LiCo6Ge6 (space group No. 191), (10-11) face, 11.2 Å film; GGA-PBEsol; work function Φ 4.92 eV